At the PBEsol level, an ordered alloy with V on 1 of 16 Mo sites in Mo [Im-3m] (neutral Mo15V cell of symmetry Pm-3m, in tension along [100], other stresses relaxed) (remark: not checked against measurements; earlier instabilities weren't tested) shows an ideal tensile strength (first maximum of the true stress) of 29.9 GPa and an engineering tensile strain at peak stress of 12.5 %.
According to r2SCAN, bulk fcc Cu without defects (0 K tension perpendicular to (410), fixed in-plane lattice, zero shear, smallest oriented cell, no slip possible) (remark: not checked against measurements) has an ideal tensile strength σ_max (peak normal stress) of 25.0 GPa.